First-principles data

According to our DFT code (PBE), the MoC-gated HfO2/SiO2 bilayer (2.8 nm/0.7 nm) containing 1 cap-plane Al and 4 second-plane N atoms plus 3 oxygen-plane and 4 contact-plane vacancies has a transistor threshold voltage VTH of 0.268 V, a log₁₀ Jg of -8.31 A/cm², a channel sheet carrier density of 5.47 10¹²/cm², an effective work function of the gate electrode (Φm,eff) of 4.49 eV and a work of separation (WoS) of 8.30 J/m^2.
At the r2SCAN meta-GGA level, CaCu5-type LaCu5 in P6/mmm shows a ΔEf of -0.14 eV atom⁻¹. In experiments on it, the formation enthalpy is -75.7 kJ/mol, or -0.131 eV/atom (298 K).
According to r2SCAN+rVV10, BeGaPTe in P3m1 has a crystallographic density Dx of 4.64 g/cm3, an E_hull (compound itself excluded from the hull) of 28 meV atom⁻¹ and an E_coh of 3.70 eV atom⁻¹.
At the r2SCAN meta-GGA level, HoNi4As2 in No. 136 (remark: 4f moments left out) shows a net magnetic moment μ of 0.00 μB per atom.
At the DFT code (PBEsol) level, Cu: the Cu(100) surface with 2 Cu and 1 Si added, structure e8940f shows an E − E_initial of -0.15 eV.
At the band alignment in G0W0 (on r2SCAN's bands) level, the (100) facet of AGGS in No. 82 shows a quasiparticle ionisation energy (IE) from G_0W_0 of 7.82 eV and a G0W0 electron affinity of the most stable surface of 4.50 eV.
At the r2SCAN+rVV10 level, PbCdBr3 in R-3 shows a crystallographic density Dx of 5.69 g/cm3, an E_hull (compound itself excluded from the hull) of 143 meV atom⁻¹ and an E_coh of 2.56 eV atom⁻¹.
At the DFT (PBE) level, LaRuB2 in No. 62 shows a crystallographic density Dx of 7.91 g/cm3, an E_hull (compound itself excluded from the hull) of 108 meV atom⁻¹, an E_coh of 6.27 eV atom⁻¹ and a density of states at the Fermi level of 0.71 per eV per atom.
According to HSE06 with PBE spin-orbit shift and PBE potential alignment, Zn2Cd2STe3 on GaSb (ε = +0%) with cation-first stacking (remark: positive if it keeps its carrier in the second material) has a valence band offset of 1.09 eV and a ΔEc of -0.240 eV.
According to r2SCAN meta-GGA, PdBi in Cmcm has a ΔEf of -0.25 eV atom⁻¹.
At the DFT code (PBEsol) level, In2O3: In2O3 with 4 F added and 1 O removed, in charge state −1, structure 069cbc shows an E − E_initial of 0.46 eV.
At the r2SCAN meta-GGA level, Rb2CdSiO4 in No. 20 shows a volume of 17.3 Å³/atom.
At the r2SCAN meta-GGA level, hydrogen in an interstitial position (H_i) in WReSiB in No. 63 shows an interstitial hydrogen binding energy of -1.28 eV, an excess volume of the cell with one added H atom over the pristine cell of 3.5 Å³ and a Δμ_tot of the cell upon incorporation of a single H atom of 0.00 μ_B.
According to r2SCAN meta-GGA, scheelite-type dysprosium niobate has a volume of 12.3 Å³/atom.
At the the Hubbard-I limit (on PBEsol, with multiplets scaled as the lanthanides' are) level, uranium diarsenide in No. 129 shows a valency of the f-element ion within the Hubbard-I approximation of 4 and a VB → f electron transfer energy in the Hubbard-I limit of 0.8 eV.
According to VASP (PBE), Pd/Pd(100) (T = 480 K, F = 0.5 ML/s) has an energy barrier for adatom migration on a terrace of 0.737 eV, a migration barrier over a descending step of 0.901 eV, a log10 of the number of islands per cm² of 12.48, a seed-layer fraction not covered at 1 monolayers of 28.5 % and a fraction of atoms incorporated into the seed layer by exchange of 0.0 %.
At the r2SCAN meta-GGA level, KLaCu2Sb2 in P-3m1 shows an E_hull (compound itself excluded from the hull) of 2 meV atom⁻¹ and a density of states at the Fermi level of 0.17 per eV per atom.
According to a learned potential, on slabs that it relaxed and DFT didn't, NbO(PO4) in P4/n has a mean surface energy γ of the equilibrium morphology (slabs relaxed by ML force field, not by DFT) of 0.94 J/m^2, a relative area of the predominant {hkl} family on the equilibrium crystal shape (ECS), from MLIP-optimized slabs without DFT reoptimization of 49 %, a flatness of the Wulff construction from slabs optimized with a machine-learned interatomic potential and not with DFT of 2.99, a Wulff shape elongation (MLIP-relaxed slabs, no DFT relaxation) of 1 and a Wulff particle sphericity Ψ (surface slabs relaxed by a machine-learning force field, not DFT) of 0.77.
According to r2SCAN meta-GGA, LiAlS2 in P1 has a ΔEf of -1.45 eV atom⁻¹.
According to VASP (r2SCAN), −0.4%-strained Si with [As] = 1.3 × 10¹⁴ cm⁻³ has a binding energy of 39.3 meV, an RMS radius of 2.89 nm and a T_freeze-out of 51.1 K.
According to r2SCAN+rVV10, AcAlN2 in P3121 has a ΔEf of -1.57 eV atom⁻¹.
According to r2SCAN meta-GGA, RaYPt2 in No. 59 has a crystallographic density Dx of 10.64 g/cm3, an E_coh of 5.22 eV atom⁻¹ and a density of states at the Fermi level of 0.545 per eV per atom.
At the r2SCAN meta-GGA level, AgCuZnCl4 in No. 82 shows a calculated Eg of 1.61 eV.
At the r2SCAN+rVV10 level, Rb2CdCl4 in I4/mmm shows a volume of 30.8 Å³/atom.